First-principles data

## IrSnO4 (#65)
GGA-PBE results
electronic density of states near the Fermi level (within about 0.2 eV): 0.452 states/eV per atom
electron spin polarization in an energy window around EF: -7.04 %
largest local spin magnetic moment μ_spin: 0.320 μ_B

## InGaAsSb (Pmm2), neutral As interstitial, 32-atom cell
LDA results
remark: doubtful
cell spin magnetic moment: 0.449 μ_B
largest local spin magnetic moment μ_spin: 0.115 μ_B

## HfNbC2 (R-3m), (11-20) surface, 9.7 Å film
GGA-PBE results
nearest-neighbor distance averaged over all atoms: 2.176 Å
separation of the film's two opposite outermost atomic planes: 7.975 Å
minimum interatomic distance: 2.085 Å

## brucite (MgH2O2), nanosheet, 2 layers thick
r2SCAN+D3(BJ) results
energy of cleavage: 0.67 J/m^2

## ordered Zr0.5Ti0.5N (#123), point defect Pb_Ti, substituted fraction x = 1/8
LDA results
remark: doubtful: it includes the strain energy of another functional's geometry
energy of substitution: 6.98 eV

## zinc-blende Sn0.5Ge0.5
MACE-MPA-0 (machine-learned potential) results
cell volume per atom: 28.5 Å³ per atom

## CaC2-type BaO2, (001) surface plane, thickness t = 3.5 Å
LDA results
remark: doubtful: it includes the strain energy of another functional's geometry
surface energy σ: 0.48 J/m^2

## Ag2Ga2S3Te (#1)
PET-OMat-S (machine-learned potential) results
cell volume per atom: 24.3 Å³ per atom

## BiSeBr (#62)
MS2 results
cell volume per atom: 31.4 Å³ per atom

## ordered Mg0.2Zn0.8O (#12), (100) surface plane, thickness t = 4.3 Å
GGA-PBEsol results
surface energy σ: 1.97 J/m^2

## chalcopyrite ZnGeP2 (#122), (110) surface plane, thickness t = 3.9 Å
HSE03 results
electron affinity: 4.24 eV
measured: ZnGeP2 (I-42d): electron affinity 3.5 eV

## ordered WTe0.25Se1.75, nanosheet
r²SCAN results
remark: doubtful: it includes the strain energy of another functional's geometry
ΔE_mix vs. isostructural 2D WTe2 and 2D WSe2: -2.848 meV per atom